a shorted capacitor of wurtzite Al0.67Sc0.33N (0001) between Ti-ended TiN(111) electrodes, 16 cation planes thick, ordered alloy with zigzag chains of the rarer cation, rock-salt TiN strained to fit the film, abrupt single-domain model, planes counted from the interface that the polarization points away from
functional: r2SCAN+rVV10
remark: not checked against measurements; the electrode is strained by up to 5.6%
polar cation–anion off-centring along the film normal in cation layer 7: 0.52 Å
polar cation–anion off-centring along the film normal in cation layer 8: 0.52 Å
polar cation–anion off-centring along the film normal in cation layer 9: 0.52 Å
polar cation–anion off-centring along the film normal in cation layer 10: 0.52 Å
polar cation–anion off-centring along the film normal in cation layer 11: 0.52 Å
polar cation–anion off-centring along the film normal in cation layer 12: 0.52 Å

reaction SiCl3CH3* → SiCl2CH3* + Cl* on Si-terminated ZrSi2(021) (axes c < a < b)
functional: harmonic transition-state theory on RPBE//rev-vdW-DF2
remark: DFT didn't follow the whole path; the reactant is unbound in this method, so this means little
log₁₀ of the forward rate constant kf (s⁻¹) at 200 °C: 3.5
log₁₀ of the forward rate constant kf (s⁻¹) at 300 °C: 5.0
log₁₀ of the forward rate constant kf (s⁻¹) at 400 °C: 6.0

bare α-Al2O3(0001) slab, ordered monolayer of the thiol C12H26S (R-SH → RS* + H*, R = dodecyl, H* on a surface anion), 3.41 molecules per nm², 2 per cell
functional: rev-vdW-DF2
remark: this kind of calculation missed its lab check; such tilts were far too large
mean tilt angle θ of the tails relative to the surface normal: 53 degrees

am-Ga2O3, Ga atom (neighbours O at 1.86, 1.88 and 1.90 Å; H at 1.56 Å; nearest metal Ga at 2.90 Å; 1.56 Å from the defect) at an O vacancy holding two H (charge 0; as two H on metals; the missing O was bonded to 3 Ga; nearest metals Ga at 1.7 Å, Ga at 1.9 Å, Ga at 2.1 Å, Ga at 2.9 Å and Ga at 3.2 Å)
functional: r2SCAN
remark: not checked against measurements; a learned potential made the glass; with the core hole its sign may differ
Ga 1s binding energy shift in the initial-state approximation, relative to the Ga mean in the pristine film: 0.64 eV
Ga 1s binding energy shift without final-state effects, relative to the same atom in the absence of the defect: -0.02 eV

W (110), bare, tricarbonyl(trimethylenemethane)ruthenium adsorbed on a full inhibitor layer of butanethiol (bound by BuSH → C4H9* + S* + ½ H2; 2.7 per nm²), 1.48 nm² cell
functional: transition-state theory on r2SCAN+rVV10
remark: not checked against measurements; with estimated vibrations
Ea(molecular desorption, 250 °C) in the Arrhenius rate law: 0.48 eV
log10 of the desorption prefactor of the molecularly adsorbed species in s⁻¹ at 250 °C: 17.6
log10 of the first-order rate constant for molecular desorption in s⁻¹ at 150 °C: 11.8
log10 of the first-order rate constant for molecular desorption in s⁻¹ at 250 °C: 12.9

gaseous Co(acac)(C2H4)2, acac: acetylacetonato
functional: PBE0-D3(BJ)
remark: a ground state's spin is unsure
total dipole moment: 0.42 D
highest occupied molecular orbital (HOMO) energy: -5.61 eV
calculated H-L gap: 4.69 eV
zero-point correction: 577.9 kJ/mol
S° at T = 298 K: 523 J/(mol K)
harmonic frequency of the mode with the highest IR intensity: 1652 1/cm

gas-phase dissociative ionization e⁻ + ZnEt2 → ZnEt + C2H5⁺ + 2 e⁻
functional: PBE0-D3(BJ)//ωB97X-D3(BJ)
remark: not checked against measurements
0 K thermochemical limit for the reaction: 10.82 eV

the reaction Al(acac)* → Al* + acac* on Al/Rh-terminated RhAl(110), acac: acetylacetonate
functional: harmonic transition-state theory on optB88-vdW//rev-vdW-DF2
remark: the same calculation in rev-vdW-DF2 missed its lab check on barriers; the saddle has no imaginary mode on a rigid slab; the barrier may be too low, as DFT didn't follow the whole path; DFT didn't follow the whole path
log₁₀ of the forward rate constant kf (s⁻¹) at 200 °C: -12.2
log₁₀ of the forward rate constant kf (s⁻¹) at 300 °C: -8.1
log₁₀ of the forward rate constant kf (s⁻¹) at 400 °C: -5.2
log₁₀(k_−1/s⁻¹), reverse step, per site with θ = 1 for each reacting adsorbate, T = 300 °C: 6.7